{"formula": "tetragonal Ti₁₂AgZn₃", "sg": "P4/mmm", "case": "substitutional lithium on the zinc site (Li_Zn) (site 1 of 2), 1 out of 6", "xc": "BEEF-vdW", "remark": "doubtful: it includes the strain energy of another functional's geometry", "substitutional energy [eV]": 1.61}
{"formula": "monoclinic Rb₂TaF₂Br₄", "sg": "C2/m", "case": "substitutional chlorine on the bromine site (Cl_Br) (site 2 of 2), 1 out of 16", "xc": "hybrid DFT (HSE06)", "substitutional energy [eV]": -0.39}
{"formula": "monoclinic SnGe₄Si", "sg": "Pm", "case": "substitutional antimony on the tin site (Sb_Sn) (next to 3 Ge and 1 Si), 1 out of 4", "xc": "hybrid DFT (HSE06)", "remark": "doubtful: it includes the strain energy of another functional's geometry", "substitutional energy [eV]": 0.67}
{"formula": "In3GaAl2N6", "sg": "C2", "case": "Zn substituting for Al, 1 in 8", "xc": "r2SCAN+rVV10", "substitutional energy [eV]": 4.51}